Simulation summary

Q: What does HSE06 give for a regular Si-N bond near the interface of Si2N2O on Si(001) (2.2 Å into the amorphous Si2N2O from interface 1, total charge 0, reaction: Si-N + HF → Si-F + H-N) (remark: one path at one site in one model; the bonds that change differ from those named; may include a change elsewhere in the stack; not checked against measurements)?
A: The E_IS relative to neutral site + HF(g) is 1.03 eV and the energy of the final state with respect to the neutral site plus free HF is -0.83 eV.

Task: estimate the ωB97M-V//r²SCAN+rVV10 result for the reaction OH* + Hacac → acac* + H2O (Hacac = acetylacetone (enol)) on OH-terminated amorphous HfO₂ (6.7 OH nm⁻²) (cell footprint 1.19 nm²) (remark: not checked against measurements; one patch of a glass that a learned potential made).
Answer: reaction energy from the separated reactants to the adsorbed products -1.42 eV, ΔE_rxn (separated reactants → separated products) -0.66 eV and desorption energy of the gaseous by-product 0.76 eV

Task: estimate the transition-state theory on RPBE with r²SCAN+rVV10's prefactor result for a single Ru adatom on the W(110) surface whose outermost layer is one-quarter Si (remark: not checked against measurements; the added element's arrangement is assumed; the prefactor is assumed, and may be tenfold off).
Answer: exchange frequency per pathway with a surface atom at 25 °C 9600 s⁻¹, exchange frequency per pathway with a surface atom at 100 °C 490000 s⁻¹, exchange frequency per pathway with a surface atom at 250 °C 4.4e+07 s⁻¹ and exchange frequency per pathway with a surface atom at 400 °C 5.3e+08 s⁻¹

Task: estimate the r²SCAN result for the Moᵢ defect in A-type lanthanum(III) oxide.
Answer: d_min(Mo–O), q = +6 1.91 angstrom, d_min(Mo–O), q = +4 2.07 angstrom, d_min(Mo–O), q = +3 2.14 angstrom, d_min(Mo–O), q = +2 2.24 angstrom, d_min(Mo–O), q = +1 2.27 angstrom and d_min(Mo–O), q = 0 2.30 angstrom